First-principles data

optB88-vdW predicts that the (11-20) surface plane of ZrTa2WC4 (R3m) (4.7 Å thick film) has an electronic density of states near the Fermi level (within about 0.2 eV) of 0.541 states/eV per atom.
DFT (r2SCAN) gives the (010) surface plane of Ta5Mo (Cmmm) (6.9 Å thick film) an electronic density of states near the Fermi level (within about 0.2 eV) of 1.189 states/eV per atom.
DFT (LDA) gives the (100) surface plane of BaPt2Ga2 (P4/nmm) (8.9 Å thick film) an electronic density of states near the Fermi level (within about 0.2 eV) of 0.448 states/eV per atom.
rVV10 gives a 2D slab of MnAsS4 (C2/m) (1 ML) an electronic density of states near the Fermi level (within about 0.2 eV) of 0.164 states/eV per atom, a near-EF spin polarization of 9.69 % and a maximum local spin moment of 2.425 μB.
vdW-DF3-opt1 predicts that the (10-10) surface plane of SrIrRh2Ga4 (R-3m) (6.1 Å thick film) has an electronic density of states near the Fermi level (within about 0.2 eV) of 0.608 states/eV per atom.
HISS gives the (0001) surface of MgPd4Sn2 (R-3m) (7.2 Å film) an electronic density of states near the Fermi level (within about 0.2 eV) of 0.363 states/eV per atom.
HISS gives a slab model of the (100) surface of LaAu3Al3 (slab thickness of about 9 Å, surface indexed in the ordered cell) an electronic density of states near the Fermi level (within about 0.2 eV) of 0.345 states/eV per atom.
DFT-PBEsol predicts that the (10-10) surface of ThNiAl (P-62m) (6.0 Å film) has an electronic density of states near the Fermi level (within about 0.2 eV) of 0.852 states/eV per atom.